First-principles data

C in Fd-3m, Mo on a lattice site (MoC), charge-state-specific ground-state geometry
functional: HSE06
relaxation volume (charge state +1, electron reservoir at the VBM): 13.9 Å³
relaxation volume (charge state +1, electron reservoir at the CBM): 14.8 Å³
lower bound over defect orientations of the formation energy change per unit tensile biaxial strain in the (001) plane, charge +1, Fermi level at VBM: -777 meV/%
largest (most positive) strain derivative of the formation energy among defect orientations, (001) biaxial tension, charge state +1, Fermi level at the valence band maximum: -600 meV/%
lowest slope of formation energy vs. tensile strain among defect orientations, uniaxial stress along [110], charge +1, Fermi level at the valence band maximum: -385 meV/%
max. dE_f/dε over orientations (uniaxial stress ∥ [110], tensile ε > 0, q = +1, E_F = E_VBM): -297 meV/%

ruthenium oxide RuO2 in P42/mnm, diffusion of interstitial B, top of the minimum-energy path for diffusion along [001], 4 O in the first coordination shell of B
functional: r²SCAN
remark: run without spin, though r2SCAN would give the crystal moments; rough, from a coarse k-mesh
V_rel: 8.8 Å³

hexagonal La2O3, Y-vacancy pair (YLa–VO), charge-state-specific ground-state geometry
functional: HSE06
remark: not checked against measurements
relaxation volume (charge state +1, electron reservoir at the VBM): -1.9 Å³
relaxation volume (charge state +1, electron reservoir at the CBM): -1.1 Å³

cuprite Cu2O, Na-on-Cu substitution (NaCu), charge-state-specific ground-state geometry
functional: r²SCAN
remark: not checked against measurements
relaxation volume of the defect with charge 0: 7.6 Å³
slope of the defect formation energy versus biaxial strain in the (001) plane (tensile positive) for charge state 0: -15 meV/%
strain derivative of the defect formation energy for uniaxial stress along [110] (tensile strain positive), charge state 0, minimum over defect orientations: -11 meV/%
dE_f/dε for uniaxial stress ∥ [110] (ε > 0 in tension, q = 0, max. over orientations): 4 meV/%

4H-SiC in P63mc, Mg-O pair (Mg_Si–O_i), charge-state-specific ground-state geometry
functional: HSE06
remark: not checked against measurements
relaxation volume (charge state -1, electron reservoir at the VBM): 16.7 Å³
relaxation volume (charge state -1, electron reservoir at the CBM): 16.3 Å³
dE_f/dε_∥ ((001) biaxial strain, tension positive, charge state -1, E_F = E_VBM): -313 meV/%
lowest slope of formation energy vs. tensile strain among defect orientations, uniaxial stress along [100], charge -1, Fermi level at the valence band maximum: -140 meV/%
max. dE_f/dε over orientations (uniaxial stress ∥ [100], tensile ε > 0, q = -1, E_F = E_VBM): -90 meV/%

ordered Hf0.5Zr0.5O2 in Pc, Ta-O pair (Ta_Hf–O_i), ordered phase of the alloy, minimum-energy defect configuration at each q
functional: HSE06
remark: not checked against measurements
relaxation volume (charge state +1, electron reservoir at the VBM): 3.0 Å³
relaxation volume (charge state +1, electron reservoir at the CBM): 4.7 Å³
dE_f/dε_∥ ((001) biaxial strain, tension positive, charge state +1, E_F = E_VBM): 30 meV/%
formation energy strain slope, uniaxial tension ∥ [100], q = +1, E_F − E_VBM = 0: -30 meV/%

aluminum nitride AlN, B-Y pair (BAl–YAl), charge-state-specific ground-state geometry
functional: DD-r²SCAN
remark: not checked against measurements
relaxation volume (charge state -1, electron reservoir at the VBM): 8.8 Å³
relaxation volume (charge state -1, electron reservoir at the CBM): 1.8 Å³
dE_f/dε_∥ ((001) biaxial strain, tension positive, charge state -1, E_F = E_VBM): -436 meV/%
lowest slope of formation energy vs. tensile strain among defect orientations, uniaxial stress along [100], charge -1, Fermi level at the valence band maximum: -218 meV/%
max. dE_f/dε over orientations (uniaxial stress ∥ [100], tensile ε > 0, q = -1, E_F = E_VBM): -31 meV/%

gallium nitride GaN, Ca-Ge pair (CaGa–GeGa), charge-state-specific ground-state geometry
functional: HSEsol
remark: not checked against measurements
relaxation volume of the defect with charge 0: 9.4 Å³
slope of the defect formation energy versus biaxial strain in the (001) plane (tensile positive) for charge state 0: -207 meV/%
strain coefficient of the formation energy for uniaxial stress along [100], tension positive, charge state q = 0: -69 meV/%

beta-Ga2O3 in C2/m, Li-Ti pair (LiGa–TiGa), charge-state-specific ground-state geometry
functional: r²SCAN
remark: not checked against measurements
relaxation volume of the defect with charge 0: 2.7 Å³

alpha-Al2O3 in R-3c, Mg on Al's site next to Y on Al's site, in its lowest form at each charge
functional: HSE06
remark: not checked against measurements
relaxation volume of the defect with charge 0: 17.0 Å³

zinc-blende GaSb in F-43m, Co on Ga's site, in its lowest form at each charge
functional: HSE06
remark: not checked against measurements
relaxation volume (charge state -1, electron reservoir at the VBM): -3.9 Å³
relaxation volume (charge state -1, electron reservoir at the CBM): -28.4 Å³
dE_f/dε_∥ ((001) biaxial strain, tension positive, charge state -1, E_F = E_VBM): 15 meV/%
formation energy strain slope, uniaxial tension ∥ [110], q = -1, E_F − E_VBM = 0: 7 meV/%

magnesium oxide MgO, Ti-vacancy pair (TiMg–VO), charge-state-specific ground-state geometry
functional: HSE06
remark: not checked against measurements
relaxation volume (charge state -1, electron reservoir at the VBM): 8.3 Å³
relaxation volume (charge state -1, electron reservoir at the CBM): -2.1 Å³